an As dangling bond (backed by two Ga) with added NH2 near the interface of Al2O3 on As-terminated GaAs(001) (0.7 Å inside the GaAs from interface 1, where its top As-terminated (001) surface meets Al2O3) was studied in HISS (remark: one site in one model; shallow levels aren't counted; a lower structure may be missing; the passivant also bonds to other atoms; a nearby site is lower; a lower state of another sort isn't counted), where its defect charge q stable over the whole GaAs bandgap equals 0.00 e.
Within HSE06, a near-interfacial O vacancy in the HfO2/GaAs(001) heterostructure (Ga-terminated substrate) (4.4 Å into the amorphous HfO2 from interface 2, the lower cation-terminated (001) face of GaAs against HfO2, at a site bonded to 3 Hf) (remark: one site in one model; shallow levels aren't counted; a lower structure may be missing) is found to have a defect charge q stable over the whole GaAs bandgap of 2 e.